Zn at the Σ3 (112)[1-10] symmetric tilt grain boundary in fcc Cu, 1.6 solute atoms per nm²; DFT-r2SCAN (remark: this method missed its lab check); lowest segregation energy E$_{seg}$,min with respect to the most stable solute site in bulk Cu (negative if bound): -0.07 eV